{"formula": "Ruddlesden-Popper Sr2TiO4 with 2 Ba for Sr in 4 formula units", "case": "lowest arrangement found, stress-free, space group Pmma, the ideal Ruddlesden-Popper cell's axes a ≤ b", "xc": "PBEsol on r²SCAN+rVV10 geometries", "remark": "not checked against measurements", "avg. Sr Born effective charge (BEC, aa component) [e]": 2.40, "⟨Z*_bb⟩ of Sr [e]": 2.40, "Born effective charge along c averaged over all Sr ions [e]": 2.70, "avg. Ba Born effective charge (BEC, aa component) [e]": 2.65, "⟨Z*_bb⟩ of Ba [e]": 2.65, "Born effective charge along c averaged over all Ba ions [e]": 2.93}
{"formula": "SrHfO3 with the perovskite structure", "case": "space group Pnma, zero stress, pseudocubic axes with a ≤ b ≤ c", "xc": "PBEsol on r²SCAN+rVV10 geometries", "remark": "not checked against measurements", "avg. Sr Born effective charge (BEC, aa component) [e]": 2.47, "⟨Z*_bb⟩ of Sr [e]": 2.52, "Born effective charge along c averaged over all Sr ions [e]": 2.52, "avg. Hf Born effective charge (BEC, aa component) [e]": 5.73, "⟨Z*_bb⟩ of Hf [e]": 5.71, "Born effective charge along c averaged over all Hf ions [e]": 5.71}
{"formula": "perovskite (SrTiO3)_8 containing 4 substitutional Ca at Sr positions", "case": "one quasi-random cell, (001) film clamped to the lattice of LaNiO3, space group Pm, pseudocubic axes a ≤ b", "xc": "PBEsol on r²SCAN+rVV10 geometries", "remark": "not checked against measurements; for one orientation of the dopants", "avg. Sr Born effective charge (BEC, aa component) [e]": 2.52, "⟨Z*_bb⟩ of Sr [e]": 2.48, "Born effective charge along c averaged over all Sr ions [e]": 2.60, "avg. Ca Born effective charge (BEC, aa component) [e]": 2.49, "⟨Z*_bb⟩ of Ca [e]": 2.60, "Born effective charge along c averaged over all Ca ions [e]": 2.49}
{"formula": "Ruddlesden-Popper form of Sr3Hf2O7", "case": "Cmc2_1, fully optimized at zero pressure, axes referred to the Ruddlesden-Popper aristotype, a ≤ b", "xc": "PBEsol on r²SCAN+rVV10 geometries", "remark": "not checked against measurements", "avg. Sr Born effective charge (BEC, aa component) [e]": 2.42, "⟨Z*_bb⟩ of Sr [e]": 2.42, "Born effective charge along c averaged over all Sr ions [e]": 2.62, "avg. Hf Born effective charge (BEC, aa component) [e]": 5.65, "⟨Z*_bb⟩ of Hf [e]": 5.65, "Born effective charge along c averaged over all Hf ions [e]": 5.23}
{"formula": "SrTiO3 with the perovskite structure", "case": "(001) film at +1% biaxial strain, space group Ima2, pseudocubic axes a ≤ b", "xc": "PBEsol on r²SCAN+rVV10 geometries", "remark": "not checked against measurements", "avg. Sr Born effective charge (BEC, aa component) [e]": 2.57, "⟨Z*_bb⟩ of Sr [e]": 2.57, "Born effective charge along c averaged over all Sr ions [e]": 2.52, "avg. Ti Born effective charge (BEC, aa component) [e]": 6.64, "⟨Z*_bb⟩ of Ti [e]": 6.64, "Born effective charge along c averaged over all Ti ions [e]": 7.20}
{"formula": "a (111) superlattice of perovskite SrTiO3 and BaTiO3", "case": "2 and 2 cation planes in turn, stress-free, space group Cm, pseudocubic axes a ≤ b ≤ c", "xc": "PBEsol on r²SCAN+rVV10 geometries", "remark": "not checked against measurements", "avg. Sr Born effective charge (BEC, aa component) [e]": 2.59, "⟨Z*_bb⟩ of Sr [e]": 2.59, "Born effective charge along c averaged over all Sr ions [e]": 2.60, "avg. Ba Born effective charge (BEC, aa component) [e]": 2.76, "⟨Z*_bb⟩ of Ba [e]": 2.76, "Born effective charge along c averaged over all Ba ions [e]": 2.77}
{"formula": "perovskite SrTiO3 with 4 La for Sr and 4 Ga for Ti in 8 formula units", "case": "one quasi-random cell, stress-free, space group P1, pseudocubic axes a ≤ b ≤ c", "xc": "PBEsol on r²SCAN+rVV10 geometries", "remark": "not checked against measurements", "avg. Sr Born effective charge (BEC, aa component) [e]": 2.60, "⟨Z*_bb⟩ of Sr [e]": 2.67, "Born effective charge along c averaged over all Sr ions [e]": 2.68, "avg. La Born effective charge (BEC, aa component) [e]": 4.10, "⟨Z*_bb⟩ of La [e]": 4.16, "Born effective charge along c averaged over all La ions [e]": 4.39}
{"formula": "coherent, periodic (111) multilayer of perovskite-phase SrTiO3 and SrZrO3", "case": "alternating 3 and 1 cation layers, zero stress, space group P-1, pseudocubic axes with a ≤ b ≤ c", "xc": "PBEsol on r²SCAN+rVV10 geometries", "remark": "not checked against measurements", "avg. Sr Born effective charge (BEC, aa component) [e]": 2.49, "⟨Z*_bb⟩ of Sr [e]": 2.50, "Born effective charge along c averaged over all Sr ions [e]": 2.58, "avg. Ti Born effective charge (BEC, aa component) [e]": 7.00, "⟨Z*_bb⟩ of Ti [e]": 6.91, "Born effective charge along c averaged over all Ti ions [e]": 6.92}
{"formula": "Ruddlesden-Popper form of Sr5Ti4O13", "case": "stress-free, space group Ccce, the ideal Ruddlesden-Popper cell's axes a ≤ b", "xc": "PBEsol on r²SCAN+rVV10 geometries", "remark": "not checked against measurements", "avg. Sr Born effective charge (BEC, aa component) [e]": 2.48, "⟨Z*_bb⟩ of Sr [e]": 2.48, "Born effective charge along c averaged over all Sr ions [e]": 2.65, "avg. Ti Born effective charge (BEC, aa component) [e]": 7.18, "⟨Z*_bb⟩ of Ti [e]": 7.18, "Born effective charge along c averaged over all Ti ions [e]": 6.41}
{"formula": "SrTiO3 (perovskite, 4 f.u. cell, 1 La in place of Sr, 1 Al in place of Ti)", "case": "(110) thin film with 0% in-plane biaxial strain, most stable arrangement tested, P1 phase, a ≤ b in pseudocubic notation", "xc": "PBEsol on r²SCAN+rVV10 geometries", "remark": "not checked against measurements; for one orientation of the dopants; its symmetry isn't settled", "avg. Sr Born effective charge (BEC, aa component) [e]": 2.59, "⟨Z*_bb⟩ of Sr [e]": 2.53, "Born effective charge along c averaged over all Sr ions [e]": 2.65, "avg. La Born effective charge (BEC, aa component) [e]": 4.11, "⟨Z*_bb⟩ of La [e]": 4.39, "Born effective charge along c averaged over all La ions [e]": 4.31}
{"formula": "Ruddlesden-Popper form of Sr2SnO4", "case": "sp. gr. P42/ncm, zero external stress, indexed on the ideal Ruddlesden-Popper cell, b ≥ a", "xc": "PBEsol on r²SCAN+rVV10 geometries", "remark": "not checked against measurements", "avg. Sr Born effective charge (BEC, aa component) [e]": 2.37, "⟨Z*_bb⟩ of Sr [e]": 2.37, "Born effective charge along c averaged over all Sr ions [e]": 2.63, "avg. Sn Born effective charge (BEC, aa component) [e]": 4.28, "⟨Z*_bb⟩ of Sn [e]": 4.28, "Born effective charge along c averaged over all Sn ions [e]": 3.58}
{"formula": "nonstoichiometric perovskite SrTiO3 missing 1 Sr and 1 O per 4-formula-unit supercell", "case": "most stable configuration found, fully relaxed, P1 symmetry, pseudocubic a ≤ b ≤ c", "xc": "PBEsol on r²SCAN+rVV10 geometries", "remark": "not checked against measurements", "avg. Sr Born effective charge (BEC, aa component) [e]": 2.30, "⟨Z*_bb⟩ of Sr [e]": 2.60, "Born effective charge along c averaged over all Sr ions [e]": 2.61, "avg. Ti Born effective charge (BEC, aa component) [e]": 6.33, "⟨Z*_bb⟩ of Ti [e]": 5.30, "Born effective charge along c averaged over all Ti ions [e]": 5.67}
{"formula": "SrSnO3 with the perovskite structure", "case": "space group Pnma, zero stress, pseudocubic axes with a ≤ b ≤ c", "xc": "PBEsol on r²SCAN+rVV10 geometries", "remark": "not checked against measurements", "avg. Sr Born effective charge (BEC, aa component) [e]": 2.50, "⟨Z*_bb⟩ of Sr [e]": 2.54, "Born effective charge along c averaged over all Sr ions [e]": 2.54, "avg. Sn Born effective charge (BEC, aa component) [e]": 4.29, "⟨Z*_bb⟩ of Sn [e]": 4.28, "Born effective charge along c averaged over all Sn ions [e]": 4.28}
{"formula": "coherent, periodic (110) multilayer of perovskite-phase SrTiO3 and CaHfO3", "case": "1 and 1 cation planes in turn, stress-free, space group Ccc2, pseudocubic axes a ≤ b", "xc": "PBEsol on r²SCAN+rVV10 geometries", "remark": "not checked against measurements", "avg. Sr Born effective charge (BEC, aa component) [e]": 2.47, "⟨Z*_bb⟩ of Sr [e]": 2.47, "Born effective charge along c averaged over all Sr ions [e]": 2.60, "avg. Ca Born effective charge (BEC, aa component) [e]": 2.50, "⟨Z*_bb⟩ of Ca [e]": 2.50, "Born effective charge along c averaged over all Ca ions [e]": 2.55}
{"formula": "perovskite-type SrTiO3 co-doped on the Ti sublattice with 1 Mg and 2 Nb per 4 formula units", "case": "most stable configuration found, fully relaxed, P1 symmetry, pseudocubic a ≤ b ≤ c", "xc": "PBEsol on r²SCAN+rVV10 geometries", "remark": "not checked against measurements", "avg. Sr Born effective charge (BEC, aa component) [e]": 2.55, "⟨Z*_bb⟩ of Sr [e]": 2.55, "Born effective charge along c averaged over all Sr ions [e]": 2.58, "avg. Nb Born effective charge (BEC, aa component) [e]": 6.78, "⟨Z*_bb⟩ of Nb [e]": 6.75, "Born effective charge along c averaged over all Nb ions [e]": 6.76}
{"formula": "Ruddlesden-Popper form of Sr2HfO4", "case": "(001) film, 0% epitaxial strain, P42/ncm phase, ideal RP cell axes, a ≤ b", "xc": "PBEsol on r²SCAN+rVV10 geometries", "remark": "not checked against measurements", "avg. Sr Born effective charge (BEC, aa component) [e]": 2.36, "⟨Z*_bb⟩ of Sr [e]": 2.36, "Born effective charge along c averaged over all Sr ions [e]": 2.63, "avg. Hf Born effective charge (BEC, aa component) [e]": 5.66, "⟨Z*_bb⟩ of Hf [e]": 5.66, "Born effective charge along c averaged over all Hf ions [e]": 4.93}
{"formula": "perovskite (SrTiO3)_4 containing 1 substitutional Hf at Ti positions", "case": "(111)-oriented film under 0% biaxial strain, space group P1, pseudocubic axes with a ≤ b ≤ c", "xc": "PBEsol on r²SCAN+rVV10 geometries", "remark": "not checked against measurements; for one orientation of the dopants", "avg. Sr Born effective charge (BEC, aa component) [e]": 2.51, "⟨Z*_bb⟩ of Sr [e]": 2.51, "Born effective charge along c averaged over all Sr ions [e]": 2.60, "avg. Hf Born effective charge (BEC, aa component) [e]": 6.38, "⟨Z*_bb⟩ of Hf [e]": 6.40, "Born effective charge along c averaged over all Hf ions [e]": 6.50}
{"formula": "perovskite SrTiO3 with 4 Ba for Sr in 8 formula units", "case": "one quasi-random cell, (001) film at -3% biaxial strain, space group P42mc, pseudocubic axes a ≤ b", "xc": "PBEsol on r²SCAN+rVV10 geometries", "remark": "not checked against measurements; for one orientation of the dopants", "avg. Sr Born effective charge (BEC, aa component) [e]": 2.58, "⟨Z*_bb⟩ of Sr [e]": 2.58, "Born effective charge along c averaged over all Sr ions [e]": 2.66, "avg. Ba Born effective charge (BEC, aa component) [e]": 2.71, "⟨Z*_bb⟩ of Ba [e]": 2.71, "Born effective charge along c averaged over all Ba ions [e]": 2.95}
{"formula": "coherent, periodic (111) multilayer of perovskite-phase SrTiO3 and SrHfO3", "case": "alternating 3 and 1 cation layers, zero stress, space group P-1, pseudocubic axes with a ≤ b ≤ c", "xc": "PBEsol on r²SCAN+rVV10 geometries", "remark": "not checked against measurements", "avg. Sr Born effective charge (BEC, aa component) [e]": 2.50, "⟨Z*_bb⟩ of Sr [e]": 2.50, "Born effective charge along c averaged over all Sr ions [e]": 2.59, "avg. Ti Born effective charge (BEC, aa component) [e]": 6.93, "⟨Z*_bb⟩ of Ti [e]": 6.86, "Born effective charge along c averaged over all Ti ions [e]": 6.88}
{"formula": "perovskite-phase SrTiO3 with 2 yttrium substituted for titanium and 1 oxygen vacancy for every 4 formula units", "case": "lowest in energy of the configurations tested, no applied stress, space group Pm, referred to pseudocubic axes a ≤ b ≤ c", "xc": "PBEsol on r²SCAN+rVV10 geometries", "remark": "not checked against measurements", "avg. Sr Born effective charge (BEC, aa component) [e]": 2.28, "⟨Z*_bb⟩ of Sr [e]": 2.54, "Born effective charge along c averaged over all Sr ions [e]": 2.57, "avg. Ti Born effective charge (BEC, aa component) [e]": 5.30, "⟨Z*_bb⟩ of Ti [e]": 5.33, "Born effective charge along c averaged over all Ti ions [e]": 3.46}
{"formula": "SrTiO3 (perovskite, 8 f.u. cell, 6 La in place of Sr, 6 Al in place of Ti)", "case": "one quasi-random cell, stress-free, space group Ama2, pseudocubic axes a ≤ b ≤ c", "xc": "PBEsol on r²SCAN+rVV10 geometries", "remark": "not checked against measurements", "avg. Sr Born effective charge (BEC, aa component) [e]": 2.56, "⟨Z*_bb⟩ of Sr [e]": 2.83, "Born effective charge along c averaged over all Sr ions [e]": 2.83, "avg. La Born effective charge (BEC, aa component) [e]": 4.36, "⟨Z*_bb⟩ of La [e]": 4.34, "Born effective charge along c averaged over all La ions [e]": 4.34}
{"formula": "SrTiO3 with the perovskite structure", "case": "(001) epilayer on SrVO3 with no strain relaxation, I4cm structure, pseudocubic coordinates with a ≤ b", "xc": "PBEsol on r²SCAN+rVV10 geometries", "remark": "not checked against measurements", "avg. Sr Born effective charge (BEC, aa component) [e]": 2.50, "⟨Z*_bb⟩ of Sr [e]": 2.50, "Born effective charge along c averaged over all Sr ions [e]": 2.63, "avg. Ti Born effective charge (BEC, aa component) [e]": 7.22, "⟨Z*_bb⟩ of Ti [e]": 7.22, "Born effective charge along c averaged over all Ti ions [e]": 6.14}
{"formula": "Ruddlesden-Popper Sr4Zr3O10", "case": "stress-free, space group P21/c, the ideal Ruddlesden-Popper cell's axes a ≤ b", "xc": "PBEsol on r²SCAN+rVV10 geometries", "remark": "not checked against measurements; the Ruddlesden-Popper cell can't hold tilts that may lower it", "avg. Sr Born effective charge (BEC, aa component) [e]": 2.43, "⟨Z*_bb⟩ of Sr [e]": 2.43, "Born effective charge along c averaged over all Sr ions [e]": 2.58, "avg. Zr Born effective charge (BEC, aa component) [e]": 5.88, "⟨Z*_bb⟩ of Zr [e]": 5.88, "Born effective charge along c averaged over all Zr ions [e]": 5.51}